Relaxed structures from a DFT study of an Al vacancy near the interface of pseudomorphic Al0.5Ga0.5N on GaN(0001)

They can include metastable forms and reference structures, such as a clean host or a free molecule. Learned potentials proposed many of the starting structures, and made any amorphous part.

A periodic cell (Al39Ga120N160, charge +3), relaxed in r2SCAN:
319
Lattice="12.7344 0 0 0 11.0283 0 0 0 25.6158" pbc="T T T"
N 6.338 7.314 0.579
N 3.179 1.815 0.688
N 6.365 1.812 0.732
N 9.539 1.817 0.679
N 12.728 1.825 0.725
N 1.581 4.579 0.688
N 4.773 4.575 0.694
N 7.954 4.573 0.686
N 11.135 4.582 0.727
N 3.177 7.336 0.695
N 9.54 7.338 0.728
N 12.721 7.337 0.672
N 1.586 10.095 0.719
N 4.77 10.087 0.674
N 7.948 10.082 0.718
N 11.131 10.092 0.673
Ga 4.776 6.41 1.334
Ga 7.941 6.41 1.338
Ga 6.35 9.156 1.334
Ga 1.585 0.91 1.371
Ga 4.765 0.898 1.363
Ga 7.962 0.901 1.374
Ga 11.132 0.899 1.353
Ga 9.547 3.65 1.362
Ga 3.162 3.651 1.356
Ga 6.374 3.653 1.369
Ga 12.727 3.66 1.371
Ga 1.557 6.401 1.364
Ga 11.139 6.417 1.373
Ga 3.181 9.197 1.373
Ga 9.555 9.18 1.371
Ga 12.717 9.174 1.353
N 1.587 0.908 3.308
N 4.768 0.901 3.302
N 7.954 0.903 3.308
N 11.133 0.906 3.298
N 3.178 3.664 3.294
N 6.36 3.664 3.301
N 9.541 3.662 3.302
N 12.729 3.666 3.309
N 1.584 6.423 3.296
N 4.769 6.422 3.271
N 7.942 6.423 3.279
N 11.136 6.423 3.308
N 3.179 9.177 3.3
N 6.357 9.166 3.276
N 9.545 9.18 3.305
N 12.725 9.178 3.296
Ga 12.725 1.826 3.95
Ga 4.768 4.585 3.943
Ga 7.952 4.585 3.947
Ga 3.178 7.338 3.944
Ga 6.357 7.338 3.946
Ga 9.539 7.34 3.944
Ga 1.582 10.098 3.949
Ga 4.773 10.094 3.949
Ga 7.949 10.092 3.945
Ga 3.179 1.826 3.952
Ga 6.361 1.824 3.951
Ga 9.546 1.825 3.954
Ga 1.586 4.582 3.952
Ga 11.135 4.583 3.952
Ga 12.725 7.345 3.953
Ga 11.136 10.1 3.952
N 3.18 1.833 5.896
N 6.361 1.833 5.896
N 9.544 1.831 5.899
N 12.728 1.831 5.895
N 1.588 4.59 5.895
N 4.77 4.592 5.888
N 7.952 4.591 5.892
N 11.135 4.589 5.897
N 3.181 7.345 5.888
N 6.359 7.345 5.889
N 9.541 7.345 5.891
N 12.729 7.346 5.897
N 1.588 10.102 5.894
N 4.772 10.1 5.893
N 7.949 10.1 5.892
N 11.136 10.102 5.897
Ga 1.586 0.914 6.535
Ga 4.771 0.912 6.536
Ga 7.952 0.911 6.537
Ga 11.137 0.914 6.537
Ga 3.18 3.672 6.535
Ga 6.361 3.672 6.536
Ga 9.543 3.671 6.537
Ga 12.728 3.67 6.535
Ga 1.588 6.428 6.535
Ga 4.769 6.427 6.539
Ga 7.952 6.428 6.537
Ga 11.134 6.428 6.536
Ga 3.179 9.183 6.537
Ga 6.361 9.182 6.539
Ga 9.543 9.183 6.536
Ga 12.729 9.185 6.536
N 1.588 0.92 8.487
N 4.772 0.917 8.487
N 7.953 0.917 8.491
N 11.138 0.92 8.486
N 3.182 3.678 8.486
N 6.362 3.678 8.491
N 9.543 3.678 8.488
N 12.73 3.677 8.487
N 1.59 6.435 8.486
N 4.772 6.434 8.492
N 7.952 6.434 8.489
N 11.135 6.435 8.49
N 3.181 9.189 8.491
N 6.362 9.188 8.49
N 9.543 9.189 8.491
N 12.73 9.191 8.485
Ga 3.181 1.84 9.117
Ga 6.361 1.838 9.12
Ga 9.547 1.839 9.118
Ga 12.729 1.839 9.121
Ga 1.589 4.596 9.117
Ga 4.77 4.597 9.127
Ga 7.955 4.598 9.124
Ga 11.137 4.595 9.12
Ga 3.18 7.351 9.127
Ga 6.363 7.353 9.128
Ga 9.543 7.351 9.126
Ga 12.731 7.354 9.117
Ga 1.587 10.11 9.12
Ga 4.774 10.11 9.124
Ga 7.952 10.108 9.127
Ga 11.139 10.111 9.117
N 3.183 1.847 11.073
N 6.361 1.845 11.081
N 9.55 1.846 11.075
N 12.73 1.843 11.079
N 1.591 4.602 11.072
N 4.77 4.606 11.091
N 7.958 4.607 11.086
N 11.138 4.599 11.079
N -0.001 7.36 11.072
N 3.182 7.356 11.09
N 6.366 7.36 11.09
N 9.541 7.355 11.09
N 1.587 10.116 11.078
N 4.779 10.116 11.086
N 7.95 10.113 11.091
N 11.142 10.117 11.073
Ga 1.591 0.928 11.7
Ga 4.77 0.929 11.71
Ga 7.957 0.931 11.699
Ga 11.14 0.925 11.709
Ga 0 3.683 11.7
Ga 3.176 3.682 11.709
Ga 6.365 3.683 11.701
Ga 9.549 3.682 11.71
Ga 1.585 6.436 11.708
Ga 4.777 6.443 11.719
Ga 7.95 6.441 11.727
Ga 11.144 6.439 11.696
Ga 3.179 9.2 11.698
Ga 6.362 9.193 11.726
Ga 9.552 9.2 11.697
Ga 12.73 9.197 11.707
N 4.742 0.921 13.686
N 11.113 0.914 13.682
N 1.623 0.954 13.66
N 7.989 0.956 13.661
N 0.033 3.707 13.66
N 3.15 3.672 13.682
N 6.396 3.705 13.663
N 9.521 3.671 13.684
N 1.557 6.424 13.679
N 7.919 6.431 13.724
N 4.812 6.469 13.698
N 11.175 6.462 13.656
N 3.209 9.225 13.657
N 6.335 9.178 13.721
N 9.585 9.223 13.659
N 12.703 9.185 13.679
Al 9.557 1.851 14.25
Al 7.96 4.594 14.249
Al 0.001 7.367 14.249
Ga 9.566 7.371 14.249
Al 4.761 10.133 14.242
Ga 7.972 10.133 14.249
Ga 0.002 1.853 14.264
Al 3.179 1.857 14.257
Ga 6.366 1.852 14.267
Al 1.592 4.608 14.257
Ga 4.771 4.596 14.259
Ga 11.148 4.607 14.261
Ga 3.167 7.373 14.253
Al 6.364 7.366 14.298
Ga 1.587 10.129 14.262
Al 11.149 10.125 14.25
N 12.702 7.354 16.15
N 4.725 10.128 16.147
N 3.146 1.848 16.167
N 9.527 1.834 16.155
N 0.031 1.873 16.233
N 6.396 1.877 16.245
N 1.566 4.591 16.163
N 4.799 4.616 16.232
N 7.929 4.568 16.161
N 11.177 4.629 16.233
N 3.189 7.396 16.216
N 9.599 7.39 16.225
N 11.114 10.107 16.154
N 1.617 10.152 16.229
N 8.005 10.161 16.226
N 6.333 7.354 16.307
Al 4.693 6.418 16.745
Ga 8.031 6.399 16.727
Ga 6.357 9.303 16.721
Al 1.593 0.942 16.791
Ga 11.146 0.928 16.785
Ga 4.755 0.952 16.789
Al 7.972 0.957 16.78
Al 0.011 3.693 16.787
Ga 3.172 3.691 16.809
Al 6.36 3.695 16.798
Ga 9.565 3.675 16.784
Ga 1.57 6.446 16.794
Al 11.166 6.45 16.779
Al 3.171 9.215 16.782
Al 9.569 9.216 16.776
Ga 12.732 9.204 16.787
N 1.636 0.974 18.694
N 7.994 0.963 18.688
N 0.045 3.715 18.691
N 6.387 3.733 18.723
N 1.551 6.429 18.746
N 4.77 6.478 18.666
N 11.176 6.47 18.682
Al 6.361 7.378 18.667
N 3.218 9.243 18.67
N 6.336 9.218 18.745
N 9.585 9.226 18.684
N 4.742 0.929 18.764
N 11.116 0.914 18.755
N 3.186 3.708 18.809
N 9.523 3.672 18.757
N 7.939 6.423 18.753
N 12.707 9.193 18.756
Al 9.561 1.848 19.304
Ga 0.011 1.862 19.317
Al 3.182 1.873 19.324
Ga 6.37 1.858 19.305
Al 1.59 4.626 19.325
Al 7.965 4.597 19.302
Ga 11.162 4.615 19.305
Ga 4.798 4.686 19.349
Al 0.002 7.371 19.315
Ga 9.572 7.377 19.286
Ga 1.601 10.141 19.318
Al 4.749 10.131 19.291
Ga 7.98 10.137 19.282
Al 11.149 10.124 19.314
Ga 3.163 7.399 19.375
N 9.529 1.81 21.206
N 3.153 1.877 21.23
N 7.947 4.545 21.211
N 1.556 4.599 21.229
N 12.669 7.351 21.209
N 3.068 7.475 21.246
N 4.713 10.124 21.2
N 11.096 10.091 21.213
N 0.024 1.88 21.288
N 6.399 1.855 21.286
N 11.177 4.624 21.282
N 9.575 7.375 21.267
N 7.992 10.133 21.266
N 1.607 10.187 21.287
N 4.87 4.732 21.465
Ga 1.599 6.474 21.818
Ga -0.001 9.197 21.838
Al 3.144 9.186 21.829
Al 7.992 0.949 21.852
Ga 11.155 0.907 21.855
Al 1.581 0.952 21.855
Ga 4.733 0.972 21.866
Al 6.458 3.62 21.906
Ga 9.611 3.624 21.862
Al 0.006 3.691 21.86
Ga 3.113 3.703 21.915
Ga 8.24 6.241 21.945
Al 11.186 6.436 21.851
Al 9.566 9.197 21.861
Ga 6.329 9.538 21.926
N 5.24 5.96 22.082
N 5.112 6.092 23.345
N 8.002 0.901 23.742
N 11.162 6.436 23.744
N 3.206 9.215 23.743
N 9.587 9.191 23.747
N 1.615 0.94 23.752
N 4.736 0.873 23.817
N 11.109 0.887 23.812
N 3.116 3.615 23.845
N 6.443 3.618 23.774
N 9.523 3.631 23.812
N 0.029 3.694 23.755
N 1.523 6.392 23.805
N 7.964 6.377 23.802
N 6.316 9.134 23.768
N 12.693 9.158 23.808
Al 6.429 7.331 24.318
Al 3.159 1.795 24.423
Ga 6.387 1.77 24.42
Al 9.557 1.811 24.409
Ga 12.726 1.842 24.4
Ga 4.775 4.408 24.406
Al 7.974 4.531 24.438
Al 1.565 4.577 24.425
Ga 11.148 4.582 24.406
Al 12.685 7.344 24.399
Ga 9.593 7.36 24.424
Ga 2.9 7.496 24.449
Ga 1.547 10.143 24.395
Al 4.74 10.092 24.42
Ga 8.002 10.096 24.414
Al 11.143 10.103 24.4

A periodic cell (Al39Ga120N160, charge +3), relaxed in r2SCAN:
319
Lattice="12.7344 0 0 0 11.0283 0 0 0 25.6158" pbc="T T T"
N 3.226 7.35 0.623
N 6.384 7.362 0.637
N 0.018 1.845 0.724
N 3.193 1.842 0.671
N 6.384 1.845 0.722
N 9.567 1.845 0.682
N 1.604 4.602 0.67
N 4.793 4.602 0.692
N 7.976 4.599 0.686
N 11.161 4.604 0.721
N 0.025 7.355 0.672
N 9.579 7.362 0.732
N 1.61 10.112 0.728
N 4.792 10.121 0.684
N 7.986 10.12 0.736
N 11.162 10.114 0.68
Ga 1.613 6.436 1.333
Ga 4.807 6.45 1.331
Ga 3.21 9.196 1.346
Ga 1.607 0.929 1.373
Ga 4.783 0.93 1.361
Ga 7.988 0.933 1.376
Ga 11.152 0.921 1.357
Ga 0.013 3.683 1.367
Ga 3.173 3.671 1.361
Ga 6.411 3.679 1.375
Ga 9.568 3.676 1.359
Ga 7.98 6.433 1.351
Ga 11.171 6.437 1.372
Ga 0.006 9.192 1.361
Ga 6.384 9.203 1.355
Ga 9.581 9.202 1.377
N 1.607 0.923 3.307
N 4.784 0.923 3.299
N 7.971 0.926 3.311
N 11.153 0.922 3.3
N 0.016 3.682 3.304
N 3.195 3.68 3.291
N 6.378 3.683 3.303
N 9.562 3.68 3.301
N 1.613 6.44 3.274
N 4.79 6.438 3.267
N 7.968 6.439 3.291
N 11.161 6.438 3.307
N 0.011 9.192 3.299
N 3.199 9.186 3.283
N 6.378 9.191 3.291
N 9.567 9.196 3.312
Ga 1.604 4.603 3.946
Ga 4.786 4.603 3.942
Ga 0.018 7.356 3.947
Ga 3.2 7.353 3.941
Ga 6.38 7.355 3.944
Ga 9.564 7.356 3.948
Ga 1.605 10.108 3.943
Ga 4.787 10.11 3.944
Ga 7.971 10.113 3.95
Ga 0.01 1.841 3.95
Ga 3.195 1.841 3.954
Ga 6.377 1.84 3.953
Ga 9.565 1.843 3.955
Ga 7.974 4.602 3.951
Ga 11.155 4.598 3.951
Ga 11.157 10.115 3.956
N 0.007 1.84 5.895
N 3.19 1.842 5.896
N 6.372 1.841 5.895
N 9.557 1.84 5.898
N 1.6 4.6 5.89
N 4.781 4.6 5.886
N 7.965 4.598 5.894
N 11.15 4.596 5.896
N 0.011 7.353 5.892
N 3.193 7.352 5.885
N 6.371 7.353 5.888
N 9.557 7.353 5.894
N 1.601 10.109 5.89
N 4.781 10.11 5.889
N 7.963 10.11 5.895
N 11.151 10.111 5.899
Ga 1.597 0.919 6.536
Ga 4.781 0.919 6.536
Ga 7.964 0.92 6.537
Ga 11.149 0.921 6.538
Ga 0.007 3.678 6.536
Ga 3.19 3.68 6.535
Ga 6.372 3.679 6.535
Ga 9.557 3.678 6.536
Ga 1.6 6.436 6.536
Ga 4.781 6.435 6.537
Ga 7.964 6.436 6.535
Ga 11.15 6.435 6.536
Ga 0.008 9.191 6.536
Ga 3.19 9.19 6.535
Ga 6.372 9.191 6.535
Ga 9.556 9.191 6.536
N 1.592 0.916 8.488
N 4.776 0.916 8.486
N 7.958 0.918 8.489
N 11.143 0.919 8.488
N 0.001 3.676 8.489
N 3.184 3.677 8.486
N 6.365 3.676 8.488
N 9.55 3.676 8.486
N 1.594 6.434 8.487
N 4.774 6.433 8.489
N 7.957 6.434 8.485
N 11.143 6.434 8.489
N 0.002 9.189 8.488
N 3.184 9.188 8.489
N 6.366 9.189 8.486
N 9.55 9.19 8.488
Ga 3.185 1.837 9.117
Ga 6.366 1.837 9.121
Ga 9.551 1.838 9.12
Ga 12.733 1.836 9.121
Ga 1.593 4.596 9.121
Ga 4.774 4.595 9.124
Ga 7.959 4.596 9.119
Ga 11.14 4.594 9.121
Ga 0.001 7.352 9.122
Ga 3.183 7.351 9.127
Ga 6.367 7.352 9.122
Ga 9.549 7.351 9.121
Ga 1.592 10.107 9.124
Ga 4.776 10.108 9.122
Ga 7.957 10.108 9.122
Ga 11.143 10.109 9.12
N 3.18 1.836 11.074
N 6.359 1.834 11.081
N 9.546 1.837 11.076
N 12.726 1.834 11.08
N 1.587 4.596 11.08
N 4.768 4.593 11.086
N 7.955 4.595 11.074
N 11.132 4.592 11.081
N 3.175 7.349 11.091
N 9.541 7.349 11.081
N 12.731 7.349 11.082
N 6.361 7.35 11.081
N 1.586 10.103 11.087
N 4.77 10.106 11.081
N 7.95 10.104 11.082
N 11.137 10.107 11.077
Ga 1.586 0.919 11.698
Ga 4.768 0.916 11.71
Ga 7.954 0.916 11.702
Ga 11.132 0.915 11.71
Ga 3.175 3.671 11.708
Ga 6.365 3.674 11.7
Ga 9.541 3.672 11.712
Ga 12.726 3.674 11.698
Ga 1.583 6.43 11.716
Ga 4.77 6.432 11.708
Ga 7.951 6.428 11.711
Ga 11.133 6.43 11.701
Ga 3.18 9.188 11.709
Ga 6.36 9.187 11.713
Ga 9.544 9.187 11.703
Ga 12.724 9.187 11.71
N 1.611 0.934 13.659
N 4.735 0.896 13.684
N 7.98 0.93 13.662
N 11.098 0.897 13.684
N 0.016 3.69 13.658
N 3.141 3.651 13.681
N 6.392 3.69 13.659
N 9.506 3.655 13.686
N 1.55 6.413 13.705
N 4.792 6.448 13.681
N 7.915 6.412 13.685
N 11.156 6.448 13.663
N 3.206 9.201 13.684
N 6.327 9.168 13.688
N 9.568 9.202 13.666
N 12.689 9.17 13.686
Al 3.174 1.831 14.249
Al 1.578 4.58 14.242
Al 12.71 7.352 14.246
Ga 6.361 1.835 14.262
Al 9.538 1.836 14.254
Ga 12.72 1.833 14.258
Ga 4.767 4.579 14.255
Al 7.948 4.595 14.259
Ga 11.127 4.591 14.263
Ga 3.174 7.347 14.269
Ga 9.533 7.347 14.27
Al 6.363 7.351 14.253
Ga 1.573 10.111 14.255
Al 4.775 10.11 14.255
Ga 7.949 10.106 14.269
Al 11.126 10.107 14.252
N 1.538 4.555 16.149
N 0.01 1.848 16.229
N 3.138 1.81 16.153
N 6.388 1.85 16.23
N 9.502 1.816 16.158
N 4.793 4.591 16.222
N 7.911 4.583 16.167
N 11.153 4.609 16.234
N 6.325 7.331 16.162
N 12.666 7.332 16.157
N 9.551 7.362 16.248
N 1.6 10.127 16.232
N 4.742 10.091 16.167
N 7.969 10.117 16.245
N 11.091 10.084 16.158
N 3.196 7.361 16.312
Ga 1.516 6.392 16.723
Al 3.175 9.234 16.744
Al 1.577 0.926 16.776
Ga 4.762 0.925 16.785
Al 7.95 0.917 16.785
Ga 11.115 0.91 16.781
Ga 3.165 3.658 16.782
Al 6.364 3.668 16.787
Ga 9.523 3.668 16.789
Al 12.709 3.664 16.776
Al 4.805 6.393 16.75
Ga 7.928 6.426 16.813
Al 11.11 6.426 16.786
Ga 6.352 9.174 16.803
Al 9.537 9.187 16.788
Ga 12.703 9.188 16.778
N 1.609 0.931 18.682
N 7.983 0.929 18.688
N 3.122 3.645 18.74
N 0.008 3.69 18.681
N 6.396 3.692 18.678
N 4.795 6.416 18.685
N 11.144 6.451 18.695
N 3.205 9.221 18.697
N 9.57 9.202 18.694
N 4.733 0.901 18.759
N 11.093 0.892 18.752
N 9.497 3.66 18.762
N 1.52 6.399 18.759
N 7.865 6.428 18.818
Ga 3.165 7.331 18.834
N 6.314 9.146 18.802
N 12.687 9.166 18.757
Al 3.163 1.83 19.311
Ga 6.373 1.848 19.312
Al 9.534 1.835 19.31
Ga 12.716 1.833 19.295
Al 1.57 4.559 19.289
Al 7.929 4.588 19.326
Ga 11.124 4.591 19.311
Ga 9.52 7.356 19.32
Al 12.691 7.353 19.293
Ga 1.564 10.12 19.292
Al 4.775 10.123 19.307
Ga 7.96 10.112 19.307
Al 11.119 10.105 19.313
Ga 4.763 4.551 19.377
Al 6.282 7.332 19.361
N 3.114 1.782 21.213
N 9.522 1.82 21.21
N 4.801 4.421 21.248
N 1.53 4.526 21.196
N 7.914 4.58 21.229
N 12.664 7.337 21.203
N 4.768 10.136 21.211
N 11.104 10.076 21.215
N 0.001 1.84 21.27
N 6.439 1.837 21.285
N 11.163 4.615 21.288
N 9.531 7.37 21.296
N 1.599 10.127 21.272
N 8.007 10.126 21.284
N 6.192 7.329 21.395
Al 1.553 0.956 21.849
Ga 4.79 1.013 21.843
Ga 3.206 3.665 21.823
Al 6.354 3.674 21.83
Al 7.989 0.931 21.854
Ga 11.117 0.903 21.856
Al 12.689 3.628 21.851
Ga 9.533 3.663 21.858
Ga 1.248 6.214 21.928
Ga 7.955 6.383 21.914
Al 11.077 6.426 21.854
Al 9.558 9.189 21.867
Ga 12.705 9.192 21.87
Ga 6.387 9.323 21.908
Al 3.206 9.591 21.956
N 4.974 7.056 22.067
N 4.988 6.893 23.335
N 1.618 0.937 23.742
N 8.029 0.959 23.75
N 0.049 3.705 23.741
N 6.436 3.701 23.747
N 11.212 6.458 23.741
N 3.231 9.262 23.747
N 4.752 0.92 23.808
N 11.119 0.904 23.814
N 3.14 3.639 23.802
N 9.532 3.666 23.817
N 1.591 6.417 23.773
N 7.988 6.415 23.843
N 9.611 9.217 23.758
N 12.712 9.173 23.815
N 6.385 9.252 23.833
Ga 3.182 7.41 24.31
Ga 0 1.848 24.403
Al 3.165 1.803 24.402
Ga 6.416 1.813 24.402
Al 9.574 1.854 24.41
Ga 4.795 4.29 24.446
Al 1.599 4.566 24.417
Al 7.989 4.596 24.424
Ga 11.158 4.601 24.399
Ga 9.614 7.372 24.417
Al 12.727 7.375 24.417
Al 6.54 7.455 24.398
Ga 1.563 10.139 24.425
Al 11.151 10.122 24.411
Al 4.816 10.151 24.435
Ga 8.033 10.16 24.423

A periodic cell (Al39Ga120N160, charge +4, net moment 1 μB), relaxed in r2SCAN:
319
Lattice="12.7344 0 0 0 11.0283 0 0 0 25.6158" pbc="T T T"
N 6.336 7.316 0.579
N 3.179 1.815 0.688
N 6.364 1.814 0.73
N 9.539 1.818 0.678
N 12.729 1.825 0.725
N 1.58 4.58 0.692
N 4.772 4.577 0.694
N 7.954 4.575 0.684
N 11.136 4.582 0.726
N 3.173 7.338 0.711
N 9.54 7.338 0.727
N 12.722 7.336 0.675
N 1.587 10.095 0.722
N 4.769 10.088 0.678
N 7.948 10.084 0.719
N 11.132 10.092 0.674
Ga 4.778 6.41 1.344
Ga 7.941 6.41 1.344
Ga 6.352 9.158 1.343
Ga 1.585 0.912 1.38
Ga 4.766 0.902 1.372
Ga 7.963 0.903 1.38
Ga 11.131 0.9 1.359
Ga 3.162 3.651 1.365
Ga 6.375 3.655 1.375
Ga 9.546 3.65 1.367
Ga 12.725 3.659 1.379
Ga 1.552 6.398 1.382
Ga 11.137 6.416 1.38
Ga 3.183 9.203 1.39
Ga 9.555 9.181 1.377
Ga 12.715 9.174 1.364
N 1.587 0.908 3.312
N 4.769 0.903 3.305
N 7.953 0.905 3.31
N 11.134 0.907 3.3
N 3.178 3.664 3.298
N 6.359 3.665 3.302
N 9.541 3.663 3.303
N 12.729 3.667 3.312
N 1.583 6.423 3.305
N 4.769 6.423 3.275
N 7.941 6.424 3.281
N 11.135 6.424 3.31
N 3.179 9.178 3.309
N 6.357 9.167 3.28
N 9.545 9.18 3.307
N 12.726 9.178 3.301
Ga 3.179 1.826 3.96
Ga 6.361 1.825 3.957
Ga 9.546 1.826 3.959
Ga 12.725 1.826 3.956
Ga 1.586 4.581 3.961
Ga 4.768 4.585 3.95
Ga 7.952 4.586 3.952
Ga 11.134 4.583 3.958
Ga 3.179 7.339 3.953
Ga 6.358 7.338 3.953
Ga 9.538 7.341 3.95
Ga 12.724 7.345 3.963
Ga 1.581 10.099 3.959
Ga 4.775 10.095 3.958
Ga 7.949 10.093 3.951
Ga 11.136 10.101 3.958
N 3.18 1.833 5.9
N 6.362 1.834 5.899
N 9.544 1.832 5.901
N 12.729 1.832 5.899
N 1.588 4.59 5.9
N 4.771 4.593 5.893
N 7.952 4.592 5.894
N 11.136 4.59 5.9
N 3.181 7.345 5.894
N 6.359 7.345 5.893
N 9.541 7.345 5.894
N 12.729 7.346 5.902
N 1.588 10.102 5.9
N 4.773 10.101 5.898
N 7.95 10.101 5.895
N 11.136 10.103 5.9
Ga 1.586 0.914 6.54
Ga 4.771 0.913 6.541
Ga 7.953 0.912 6.541
Ga 11.137 0.914 6.541
Ga 3.181 3.672 6.541
Ga 6.362 3.673 6.541
Ga 9.543 3.672 6.54
Ga 12.728 3.67 6.54
Ga 1.588 6.428 6.541
Ga 4.77 6.428 6.545
Ga 7.952 6.428 6.542
Ga 11.134 6.428 6.541
Ga 3.18 9.184 6.543
Ga 6.362 9.182 6.544
Ga 9.543 9.184 6.541
Ga 12.729 9.186 6.541
N 1.588 0.92 8.491
N 4.772 0.917 8.491
N 7.954 0.917 8.493
N 11.138 0.92 8.489
N 3.183 3.678 8.491
N 6.362 3.679 8.495
N 9.544 3.678 8.491
N 12.73 3.677 8.491
N 1.591 6.435 8.491
N 4.773 6.434 8.497
N 7.952 6.434 8.493
N 11.136 6.435 8.493
N 3.182 9.189 8.496
N 6.363 9.187 8.495
N 9.544 9.189 8.495
N 12.731 9.191 8.489
Ga 3.181 1.839 9.119
Ga 6.362 1.839 9.122
Ga 9.548 1.839 9.119
Ga 12.73 1.839 9.122
Ga 1.589 4.596 9.119
Ga 4.771 4.598 9.13
Ga 7.956 4.598 9.126
Ga 11.138 4.595 9.121
Ga 3.181 7.351 9.13
Ga 6.364 7.353 9.131
Ga 9.543 7.351 9.127
Ga 12.732 7.354 9.118
Ga 1.587 10.11 9.122
Ga 4.775 10.11 9.127
Ga 7.952 10.108 9.128
Ga 11.14 10.111 9.118
N 3.184 1.846 11.077
N 6.362 1.845 11.083
N 9.55 1.846 11.077
N 12.731 1.843 11.082
N 1.592 4.602 11.076
N 4.771 4.606 11.096
N 7.959 4.607 11.089
N 11.139 4.599 11.082
N 0.001 7.36 11.076
N 3.184 7.355 11.096
N 6.367 7.359 11.096
N 9.541 7.354 11.094
N 1.588 10.116 11.082
N 4.78 10.116 11.091
N 7.95 10.113 11.095
N 11.143 10.117 11.075
Ga 1.591 0.928 11.698
Ga 4.771 0.93 11.708
Ga 7.958 0.931 11.697
Ga 11.14 0.925 11.707
Ga 0 3.682 11.698
Ga 3.177 3.681 11.707
Ga 6.367 3.682 11.699
Ga 9.55 3.681 11.707
Ga 1.585 6.436 11.707
Ga 4.778 6.443 11.72
Ga 7.952 6.44 11.726
Ga 11.145 6.438 11.694
Ga 3.179 9.2 11.698
Ga 6.363 9.192 11.725
Ga 9.553 9.199 11.695
Ga 12.731 9.196 11.705
N 4.743 0.92 13.687
N 11.114 0.913 13.682
N 1.624 0.953 13.661
N 7.99 0.955 13.662
N 0.033 3.706 13.662
N 3.151 3.671 13.685
N 6.398 3.703 13.665
N 9.523 3.67 13.684
N 1.558 6.423 13.684
N 7.92 6.431 13.73
N 4.814 6.468 13.709
N 11.177 6.46 13.657
N 3.21 9.224 13.662
N 6.337 9.177 13.728
N 9.587 9.223 13.659
N 12.704 9.184 13.681
Al 9.558 1.851 14.245
Al 7.962 4.591 14.243
Al 0 7.367 14.242
Ga 3.166 7.373 14.246
Ga 9.568 7.371 14.243
Al 4.763 10.134 14.236
Ga 7.976 10.133 14.243
Al 11.15 10.126 14.245
Ga 0.001 1.852 14.259
Al 3.18 1.855 14.251
Ga 6.367 1.85 14.261
Al 1.592 4.605 14.25
Ga 4.773 4.592 14.252
Ga 11.148 4.606 14.256
Al 6.368 7.366 14.296
Ga 1.585 10.129 14.255
N 12.702 7.354 16.15
N 4.725 10.13 16.147
N 3.147 1.846 16.166
N 9.529 1.833 16.154
N 0.031 1.873 16.232
N 6.397 1.874 16.244
N 1.566 4.588 16.164
N 4.801 4.611 16.233
N 7.931 4.564 16.159
N 11.178 4.628 16.232
N 3.188 7.395 16.224
N 9.603 7.391 16.223
N 11.115 10.106 16.152
N 1.616 10.152 16.229
N 8.009 10.161 16.224
N 6.337 7.353 16.332
Al 4.695 6.411 16.724
Ga 8.046 6.391 16.717
Ga 6.36 9.314 16.711
Al 1.592 0.943 16.781
Ga 11.146 0.928 16.777
Ga 4.758 0.954 16.781
Al 7.975 0.956 16.773
Al 0.008 3.69 16.78
Ga 3.172 3.687 16.798
Al 6.365 3.691 16.788
Ga 9.567 3.671 16.777
Ga 1.564 6.441 16.77
Al 11.166 6.447 16.772
Al 3.171 9.221 16.763
Al 9.57 9.215 16.769
Ga 12.729 9.206 16.775
Al 6.373 7.38 18.613
N 1.636 0.972 18.69
N 7.996 0.962 18.685
N 0.046 3.714 18.689
N 6.391 3.73 18.719
N 1.552 6.428 18.744
N 7.943 6.42 18.747
N 4.773 6.473 18.666
N 11.178 6.468 18.681
N 3.217 9.243 18.668
N 6.337 9.219 18.74
N 9.586 9.225 18.681
N 4.743 0.925 18.762
N 11.117 0.913 18.752
N 3.185 3.704 18.806
N 9.525 3.671 18.754
N 12.707 9.191 18.752
Al 9.562 1.848 19.298
Ga 0.007 1.86 19.308
Al 3.184 1.867 19.315
Ga 6.374 1.854 19.296
Al 1.59 4.615 19.314
Al 7.968 4.598 19.294
Ga 11.16 4.612 19.298
Ga 4.801 4.669 19.328
Ga 3.17 7.391 19.256
Ga 9.571 7.376 19.278
Al 12.73 7.372 19.297
Ga 1.592 10.146 19.297
Al 4.759 10.132 19.282
Ga 7.981 10.137 19.274
Al 11.147 10.125 19.306
N 9.532 1.812 21.202
N 3.153 1.866 21.224
N 7.947 4.548 21.206
N 1.56 4.589 21.225
N 12.684 7.353 21.203
N 2.945 7.536 21.183
N 4.722 10.116 21.198
N 11.099 10.089 21.208
N 0.027 1.872 21.282
N 6.402 1.856 21.28
N 11.182 4.624 21.278
N 9.586 7.376 21.262
N 7.998 10.136 21.261
N 1.607 10.172 21.276
N 4.857 4.733 21.451
Al 11.183 6.433 21.849
Ga 12.721 9.204 21.846
Ga 11.151 0.906 21.855
Al 1.579 0.952 21.853
Ga 4.744 0.981 21.868
Al 7.998 0.952 21.85
Al 6.464 3.618 21.902
Ga 9.612 3.623 21.86
Ga 3.11 3.68 21.92
Al 12.733 3.678 21.86
Ga 8.256 6.239 21.943
Ga 1.525 6.417 21.853
Al 9.568 9.198 21.86
Al 3.154 9.274 21.86
Ga 6.347 9.546 21.931
N 5.214 5.952 22.062
N 5.09 6.096 23.321
N 1.616 0.935 23.746
N 8.002 0.905 23.739
N 11.164 6.437 23.738
N 3.213 9.209 23.744
N 9.587 9.193 23.744
N 4.737 0.871 23.814
N 11.109 0.887 23.809
N 3.115 3.612 23.843
N 6.439 3.625 23.767
N 9.522 3.634 23.808
N 0.031 3.693 23.751
N 1.527 6.392 23.807
N 7.957 6.38 23.795
N 6.317 9.139 23.768
N 12.694 9.157 23.807
Al 6.434 7.342 24.325
Al 3.159 1.79 24.429
Ga 6.389 1.772 24.424
Al 9.557 1.814 24.412
Ga 12.725 1.84 24.405
Ga 4.776 4.404 24.412
Al 7.974 4.534 24.439
Al 1.565 4.567 24.438
Ga 11.147 4.581 24.41
Al 12.675 7.347 24.412
Ga 9.591 7.363 24.427
Ga 1.539 10.147 24.41
Al 4.75 10.096 24.432
Ga 8.008 10.103 24.42
Al 11.14 10.106 24.406
Ga 2.885 7.506 24.486
